Calculated properties

formula & symmetry & functional & remark & alloy formation enthalpy from the Imma parent compounds PbCdSn2Te4 and PbCdSn2S4 [meV/atom] \\
\hline
Sn4Cd2Pb2TeS7 & Cm, no. 8 & DFT-HSE06 & doubtful: it includes the strain energy of another functional's geometry & 3.295 \\